Calculated properties

EuMoO4 (I41/a) by PBEsol+U -> strongest IR peak position 794 cm-1, intensity of the strongest infrared line 2349 km/mol, sum of infrared (IR) band intensities 4208 km/mol, highest polar longitudinal optical phonon frequency 895 cm-1
CrSnVO6 (P4_2nm) by r2SCAN+U and HSE06 -> optical dielectric constant 6.41, vibrational part of the static dielectric constant 29.9, refractive index (RI) 2.53, refractive index anisotropy (Δn) 0.142, sub-bandgap reflectance 0.188, αe 14.6 Å³ per formula unit
AgGeSbO5 (C2/c) by r2SCAN+SOC (remark: The undoped crystal's own electrons and holes change the coefficient by 10 μV/K or more up to 10¹⁸ per cm³ at 600 K and up to 10²⁰ at 900 K, and the second set's often at heavier doping and lower temperature too. Those values, of which some even have their sign reversed, hang on the gap, and on giving electrons and holes the same relaxation time. r2SCAN usually makes a gap too narrow. HSE06 gives these bands a gap of 2.05 eV; The holes are so heavy that they may hop rather than move in bands, which the calculation assumes) -> intrinsic carrier density at 600 K 4.9e+16 cm⁻³, intrinsic carrier density at 900 K 1.4e+18 cm⁻³
Cu3PSe3S (Cm) by HSE06+SOC -> Seebeck coefficient α at 600 K without doping -36 μV/K, Seebeck coefficient α at 900 K without doping -13 μV/K
SrAlGeH (P3m1), at 300 kelvin by r²SCAN -> ω at 50% κph accumulation (100 nm grains) 83 cm-1, ω at 90% κph accumulation (100 nm grains) 141 cm-1
Ca6HfS8 (Fm-3m), at 600 kelvin by r²SCAN -> force from third-order IFCs as % of that from second-order IFCs at classical thermal displacements 25, percentage share of four-phonon interactions in the scattering of heat-conducting phonons 11, percentage of lattice thermal conductivity from wave-like tunnelling 15
Ge8Te7Se (R3m), holes in the valence band by HSE06+SOC -> Seebeck coefficient (1e+18 cm⁻³ doping, 900 K) 199 μV/K, Seebeck coefficient (1e+19 cm⁻³ doping, 900 K) 392 μV/K, Seebeck coefficient (1e+20 cm⁻³ doping, 900 K) 240 μV/K, Seebeck coefficient (1e+21 cm⁻³ doping, 900 K) 78 μV/K
Na6WP4 (P6_3mc) by HSE -> optical dielectric constant 5.56, refractive index (RI) 2.36, refractive index anisotropy (Δn) 0.126, sub-bandgap reflectance 0.163, αe 37.0 Å³ per formula unit
La2MgO4 (I4/mmm) by r²SCAN -> E_above_hull 42 meV/atom, cohesion energy 6.43 eV/atom, D_calc 6.40 g/cm³
ZrTaN (P4/nmm) by r²SCAN -> superconducting gap Δ 0.29 meV, relative spread of the superconducting gap 180 %, λL 46 nm, coherence length ξ 280 nm, renormalized Sommerfeld coefficient γ0(1 + λep) 4.6 mJ/(K² mol of formula units), N(EF) for both spins 0.43 per eV per atom
LaRu2Al2B (P4/mmm) by r²SCAN -> superconducting critical temperature Tc at μ* = 0.10 0.00 K, superconducting critical temperature Tc at μ* = 0.16 0.00 K
YPSe3S (P-1), at 300 K by r2SCAN+rVV10 -> κph 1.8 W/(m·K), κL (isotopically pure) 1.9 W/(m·K), lattice thermal conductivity at a grain size of 100 nm 1.3 W/(m·K), lattice thermal diffusivity 1.3 mm²/s, isochoric volumetric heat capacity 1.45 MJ/(m³ K), heat-capacity-weighted phonon–phonon linewidth in per cent of frequency 1.5